| Formula | Symmetry | Functional | Principal plasma energy ratio ħω_p,mid/ħω_p,max | Solar-weighted absorptance of a planar surface [%] | Visible light transmittance of a film 200 nm thick [%] | −Re(ε)/Im(ε) at a wavelength of 555 nm | Reflectance (555 nm) [%] | Polarised reflectance contrast ΔR at 555 nm [points] |
|---|---|---|---|---|---|---|---|---|
| Al4Zr5 | P63/mcm | DFT (r2SCAN) | 0.58 | 44 | 0.00 | 0.01 | 51 | 3 |